* CdCo2F6 (P-31m): r2SCAN+U upper limit of the phonon spectrum 488 1/cm, maximum longitudinal phonon frequency at the Gamma point 488 1/cm, arithmetic mean of the phonon frequencies 254 1/cm, Debye temperature θ_D from the average phonon frequency 487 K, maximum phonon gap width Δω_max 0 1/cm, vibrational zero-point energy 47.2 meV atom⁻¹
* CaZn2TeO6 (R3): r²SCAN upper limit of the phonon spectrum 733 1/cm, maximum longitudinal phonon frequency at the Gamma point 733 1/cm, arithmetic mean of the phonon frequencies 349 1/cm, Debye temperature θ_D from the average phonon frequency 669 K, maximum phonon gap width Δω_max 47 1/cm, vibrational zero-point energy 64.9 meV atom⁻¹
* europium hydride chloride (P4/nmm): r²SCAN upper limit of the phonon spectrum 1051 1/cm, maximum longitudinal phonon frequency at the Gamma point 1051 1/cm, arithmetic mean of the phonon frequencies 379 1/cm, Debye temperature θ_D from the average phonon frequency 727 K, maximum phonon gap width Δω_max 604 1/cm, vibrational zero-point energy 70.5 meV atom⁻¹
* MgBeSe2 (I-42d): r²SCAN upper limit of the phonon spectrum 513 1/cm, maximum longitudinal phonon frequency at the Gamma point 510 1/cm, arithmetic mean of the phonon frequencies 249 1/cm, Debye temperature θ_D from the average phonon frequency 477 K, maximum phonon gap width Δω_max 83 1/cm, vibrational zero-point energy 46.3 meV atom⁻¹
* SmNbO4 (C2/c): r²SCAN upper limit of the phonon spectrum 839 1/cm, maximum longitudinal phonon frequency at the Gamma point 839 1/cm, arithmetic mean of the phonon frequencies 357 1/cm, Debye temperature θ_D from the average phonon frequency 685 K, maximum phonon gap width Δω_max 63 1/cm, vibrational zero-point energy 66.4 meV atom⁻¹
* Mg2SiO4 (Fddd): r²SCAN upper limit of the phonon spectrum 1049 1/cm, maximum longitudinal phonon frequency at the Gamma point 1049 1/cm, arithmetic mean of the phonon frequencies 449 1/cm, Debye temperature θ_D from the average phonon frequency 862 K, maximum phonon gap width Δω_max 194 1/cm, vibrational zero-point energy 83.6 meV atom⁻¹ [measured: Mg2SiO4 (Pnma): Debye temperature = 760 K (298 K, from elastic constants, sound velocities)]
* Gd2Hf2O5S2 (I4/mmm): r²SCAN upper limit of the phonon spectrum 958 1/cm, maximum longitudinal phonon frequency at the Gamma point 955 1/cm, arithmetic mean of the phonon frequencies 288 1/cm, Debye temperature θ_D from the average phonon frequency 552 K, maximum phonon gap width Δω_max 78 1/cm, vibrational zero-point energy 53.5 meV atom⁻¹
* C16H12FeN6S4 (P21/c): r2SCAN+rVV10 upper limit of the phonon spectrum 3294 1/cm, arithmetic mean of the phonon frequencies 980 1/cm, Debye temperature θ_D from the average phonon frequency 1880 K, maximum phonon gap width Δω_max 1001 1/cm, vibrational zero-point energy 182.2 meV atom⁻¹, isochoric specific heat capacity (298 K) 0.940 J/g·K